{"compound": "HfZrCrN3", "space_group": "P3m1", "system": "+1.5% uniaxial strain along [1-100]", "method": "GGA-PBEsol", "N(E) within ~0.4 eV of EF [states/eV per atom]": 0.312, "maximum local spin moment [μ_B]": 1.940, "E_strained − E_unstrained [meV atom⁻¹]": 2.896, "longitudinal stress in uniaxial tension (+) or compression (−) [GPa]": 6.006}
{"compound": "Fe3CoPt4Ag4", "space_group": "Pmm2", "system": "on the lattice of Fe3CoPt4Ni4", "method": "GGA-PBEsol", "N(E) within ~0.4 eV of EF [states/eV per atom]": 0.833, "spin polarisation of the electronic states near the Fermi level [%]": -59.54, "maximum local spin moment [μ_B]": 3.041}
{"compound": "TaNbN2", "space_group": "P-6m2", "method": "GGA-PBEsol", "N(E) within ~0.4 eV of EF [states/eV per atom]": 0.095, "relative energy vs. the Amm2 ordering with 58% heteroatomic pairs [meV atom⁻¹]": -0.151}
{"compound": "NbW3S3Se5", "space_group": "Pm", "system": "+3.6% biaxial strain in the (001) plane, other dimensions held", "method": "GFN1-xTB (tight binding)", "N(E) within ~0.4 eV of EF [states/eV per atom]": 0.303, "E_strained − E_unstrained [meV atom⁻¹]": 26.40, "⟨σ∥⟩ (tension positive) [GPa]": 6.034}